Computed values

[DD-PBE0] interstitial oxygen in amorphous gallium zinc oxide (Ga:Zn = 5:1), at a site where it rests at charge 0 as a peroxide ion, with O bonded to Ga at 1.82 Å, and O bonded to Zn at 1.92 Å, Ga at 1.92 Å (remark: a learned potential made the glass; not checked against measurements, and a related check on crystals missed; one site in one model): transition level below conduction band (0/-2) = 2.27 eV, transition level above valence band (0/-2) = 2.55 eV
[r²SCAN+rVV10//rev-vdW-DF2] reaction Ru(cymene)(chd)* → Ru(cyclo[C(CH(CH2)(CH3))CHCHC(CH3)CHCH])(chd)* + H* on Ru(10-15), chd: 1,3-cyclohexadiene, cymene: p-cymene (remark: this method puts whole depositions too far uphill): reaction energy (each species adsorbed separately) = -0.01 eV
[ωB97M-V//r²SCAN+rVV10] silicon (100)-(2×1) surface passivated with one OH and one H per dimer, OH groups in a line on one side of the dimer row, reaction O-H* + O-Hf(NEtMe)3* → (O)2Hf(NEtMe)2* + HNEtMe (later ligand exchange; following O-H* + Hf(NEtMe)4 → O-Hf(NEtMe)3* + HNEtMe; the grafted Hf is bonded to one O of the surface), 1.18 nm² simulation cell (remark: not checked against measurements; may be largely strain): reaction energy (to the separated products) = -0.02 eV, reaction energy (to the adsorbed products, before desorption) = -1.04 eV, desorption energy of the gaseous product = 1.03 eV
[HSE06 on r²SCAN+rVV10 geometries] (Mg, Zr)-codoped w-AlN with Mg on 8.33% and Zr on 8.33% of cation sites, film orientation (0001), -2% biaxial strain, Al40Mg4Zr4N48 simulation cell, one quasi-random structure (remark: this method missed its lab check): theoretical band gap (counting any defect levels) = 3.79 eV
[transition-state theory on HSE06-D3(BJ)//r²SCAN+rVV10] amorphous Ta2O5 with 4.7 OH per nm², reaction OH* + BuSH → SBu* + H2O (BuSH = butanethiol), 1.27 nm² cell, gas at 10 Pa (remark: r2SCAN+rVV10 missed its lab check on sticking probabilities; a lower path may exist; one patch of a glass that a learned potential made; the slab has a lower form): log10 of the net rate per site in s⁻¹, ignoring competing reactions (150 °C) = 0.0, log10 of the net rate per site in s⁻¹, ignoring competing reactions (250 °C) = 0.7, log10 of the net rate per site in s⁻¹, ignoring competing reactions (350 °C) = 0.3, log10 of the net rate per site in s⁻¹, ignoring competing reactions (450 °C) = 0.0
[HSE06 on r²SCAN geometries] amorphous InGaZnO4 (cooled at 270 K/ps), Zn atom (bonded to 4 O; 3.19 Å from the defect) (the higher in coupling of 2 such) at an O vacancy holding two H (charge +2; as one H on metal and a hydroxyl; the missing O was bonded to 3 Zn; nearest metals Zn at 1.8 Å, Zn at 2.2 Å, Zn at 2.5 Å, Zn at 3.2 Å and In at 3.7 Å) (remark: such values missed their lab check; a learned potential made the glass): quadrupole coupling C_Q of ⁶⁷Zn = 25.3 MHz
[PBEsol ΔSCF on HSE06 geometries] bilayer of a-SiO2 on top of a-InGaZnO4, Zn atom (bonded to 1 H at 1.90 Å and 3 O at 1.91 to 1.99 Å; bonded to the added H; 1.1 Å into the amorphous InGaZnO4 from the interface) at an O vacancy with added H (charge +1; 0.4 Å into the amorphous SiO2 from the interface) in a stack (remark: atoms' shifts narrowly missed their lab check; one small model of the interface): core-level Zn 2p binding-energy shift (relative to the same atom without the defect) = 0.66 eV, initial-state part of the Zn 2p shift (relative to the same atom without the defect) = 0.77 eV, final-state (screening) part of the Zn 2p shift (relative to the same atom without the defect) = -0.11 eV
[r²SCAN+rVV10] coherently strained Co on Ir(111) (remark: this method missed its lab check on wetting; the reference is hcp Co, though this method puts fcc lower): energy per atom to add monolayer 1 from the unstrained bulk metal (negative if it wets) = 0.06 eV, energy per atom to add monolayer 2 from the unstrained bulk metal = 0.01 eV, energy per atom to add monolayer 3 from the unstrained bulk metal = 0.19 eV, change in surface energy from the first monolayer, against the bulk metal = 0.14 J/m²
[PBEsol on r²SCAN+rVV10 geometries] proton bound to O at the 180° domain wall on (100) in tetragonal BaTiO3, under SrTiO3 epitaxial constraint on a and b, charge state +1, defect at (0.5, 0, 0.5) in paraelectric-cell coordinates, wall area per defect 65 Å², wall advancing as a flat plane (remark: not checked against measurements; the path didn't fully converge; uncorrected for its images' field, which can attract the wall): barrier for the wall to step through the defect (easier direction) = 0.402 eV, barrier for the wall to step through the defect (harder direction) = 0.402 eV, highest overall climb for the wall to pass the defect (easier direction) = 0.402 eV, highest overall climb for the wall to pass the defect (harder direction) = 0.402 eV
[r²SCAN+rVV10 on rescaled rev-vdW-DF2 geometries] As in place of one Ni atom 0.3 Å below the Ni/Si-terminated NiSi(111) surface, axes b < a < c, As relaxes off the site (remark: the same calculation in rev-vdW-DF2 missed its lab check on pure metals): substitution energy (As taken from gaseous AsH3 minus 3/2 H2, Ni returned to ferromagnetic solid Ni) = -0.31 eV
[r²SCAN] nickel disilicide (NiSi2) [Fm-3m, No. 225], 1/2[1-10](111) slip, interlayer distance across the slip plane: 1.55 Å (remark: not checked against measurements; the true top may lie between two points): unstable stacking fault energy (also relaxed sideways) = 709 mJ/m², fraction of the slip at the energy's maximum (also relaxed sideways) = 0.25
[scalar-relativistic Hartree-Fock] magnesium–lanthanum neutral-atom pair in isolation, lowest-lying state found, measured from the free-atom dissociation limit (remark: not checked against measurements): interaction energy (0.25 Å apart) = 7199.6 eV, interaction energy (0.3 Å apart) = 4791.3 eV, interaction energy (0.35 Å apart) = 3295.4 eV, interaction energy (0.4 Å apart) = 2314.8 eV, interaction energy (0.45 Å apart) = 1674.7 eV, interaction energy (0.5 Å apart) = 1248.1 eV
[transition-state theory on RPBE with rev-vdW-DF2's prefactor] single O adatom on a clean TiN(111) slab terminated by Ti (remark: the same calculation in r2SCAN+rVV10 missed its lab check on barriers; the program warned about an electronic state; the slab's magnetism may be an artefact): rate per path of hopping in the easiest direction (25 °C) = 340000 s⁻¹, rate per path of hopping in the easiest direction (100 °C) = 9.9e+06 s⁻¹, rate per path of hopping in the easiest direction (250 °C) = 4.6e+08 s⁻¹, rate per path of hopping in the easiest direction (400 °C) = 3.8e+09 s⁻¹
[DD-PBE0] one N atom replacing one O atom in amorphous Ga-Zn oxide (Ga:Zn atomic ratio 1:2), O site originally coordinated by two Ga (1.83, 1.85 Å) and one Zn (1.99 Å), Fermi level at the CBM, referenced to ½N2 and ½O2 (remark: a learned potential made the glass; not checked against measurements, and a related check on crystals missed; a single hole may be bound too weakly; one site in one model): formation energy (charge 0) = 4.80 eV
[B2GP-PLYP-D3(BJ)//ωB97X-D3(BJ)] electron-attachment-induced cleavage of vapor-phase RuS3 into neutral RuS2 and the atomic sulfur anion (remark: not checked against measurements; the double hybrid and the other functionals disagree; a ground state's spin is unsure): thermochemical threshold energy at 0 K = 2.75 eV
[r²SCAN molecular dynamics] fluorinated monoclinic HfO2(001), with 7.6 bridging F per nm², recoil ejection of Hf from the surface, kick along the outward normal to the Hf atom, which has 4 Hf-O and 2 Hf-F bonds to the surface and lies 1.13 Å below the highest atom, 1.06 nm² cell at 0 K, one trajectory after a recoil of 17.35 eV (remark: may be off, as the trajectory didn't conserve energy well): gain in potential energy (at 13.72 fs) = 2.18 eV, gain in potential energy (at 25.44 fs) = 3.91 eV, gain in potential energy (at 41.09 fs) = 5.84 eV, gain in potential energy (at 58.63 fs) = 7.76 eV, gain in potential energy (at 76.63 fs) = 9.80 eV, gain in potential energy (at 103.55 fs) = 10.63 eV
[PBEsol on rescaled r²SCAN geometries] palladium silicide (Pd2Si) [P-62m, No. 189], unsupported (0001) film with a thickness of 0.19 nm, made, 1 atomic layer, both faces Pd/Si-terminated and cut 1.75 Å above the next Pd/Si layer (remark: not checked against measurements): excess energy over the bulk crystal (0 K, surplus atoms referred to diamond Si) = 1.517 eV/atom, excess energy per nominal surface area (0 K, surplus atoms referred to diamond Si) = 1.69 J/m²
[RPBE//rev-vdW-DF2] the reaction COH* → CO* + H* on Al/Rh-terminated RhAl(110) (remark: not checked against measurements): reaction energy (each species adsorbed separately) = -1.59 eV
[r²SCAN with HSE06 band edges] zinc-blende aluminum arsenide, Cl_As, chemical potentials referenced to the elemental phases (remark: not checked against measurements): formation energy with Fermi level in mid gap = 0.94 eV, most stable charge with Fermi level in mid gap = 2 e
[LAK on r²SCAN geometries] amorphous ternary oxide containing indium and gallium in a mole ratio of 1 to 5, O atom (neighbours Ga at 1.85 Å (which has 4 O), Ga at 1.90 Å (3 O), Ga at 1.96 Å (5 O); 3.2 Å from the defect) at an O vacancy holding one H (charge 0; as H on metal; the missing O was bonded to 1 In and 3 Ga; nearest metals Ga at 1.9 Å, Ga at 2.1 Å, In at 2.3 Å, Ga at 2.3 Å and In at 3.5 Å) (remark: not checked against measurements; a learned potential made the glass; it may ionize in a larger cell; this form is never the stable one in HSE06): isotropic ¹⁷O hyperfine coupling = -108 MHz, principal ¹⁷O hyperfine value (smallest in size) = -99.0 MHz, principal ¹⁷O hyperfine value (middle in size) = -99.0 MHz, principal ¹⁷O hyperfine value (largest in size) = -125 MHz
[scalar-relativistic LDA] nitrogen–scandium neutral-atom pair in isolation, lowest state found, head-on (180° c.m. scattering), c.m. energies (remark: not checked against measurements): distance of closest approach (at 1 eV) = 1.197 Å, distance of closest approach (at 3 eV) = 1.155 Å, distance of closest approach (at 10 eV) = 1.055 Å, distance of closest approach (at 30 eV) = 0.910 Å, distance of closest approach (at 100 eV) = 0.724 Å, distance of closest approach (at 1000 eV) = 0.3405 Å
[r²SCAN] α-aluminum fluoride, Zn_Al: distance from the Zn atom to its nearest neighbour, F (charge 0) = 1.84 Å, displacement of the Zn atom from the lattice site (charge 0) = 0.00 Å
[optB88-vdW//rev-vdW-DF2] CCCC on Ir(211) (remark: the same calculation in rev-vdW-DF2 missed its lab check): formation energy (against CH4(g) and H2(g)) = 6.24 eV
[r²SCAN-D4//ωB97X-D3(BJ)] the gas-phase dissociative ionization e⁻ + CuMe → Cu⁺ + CH3 + 2 e⁻ (remark: not checked against measurements): thermochemical threshold energy at 0 K = 10.70 eV